Ge on Hf's site near the interface of monoclinic HfO2(001) on amorphous SiO2, depth 0.5 Å into m-HfO₂ measured from interface 2, 7 O neighbours by DFT-HSE06 (remark: one site in one model; a metastable level; this method missed its lab check; includes rebonding) → vertical level above valence band of monoclinic HfO2 (charge -1 to -2) 5.83 eV, relaxation energy after the vertical transition (charge -1 to -2) 2.06 eV, vertical level above valence band of monoclinic HfO2 (charge -2 to -1) 1.58 eV, relaxation energy after the vertical transition (charge -2 to -1) 2.18 eV, mass-weighted displacement ΔQ between the charge states (-1/-2) 8.4 amu^½ Å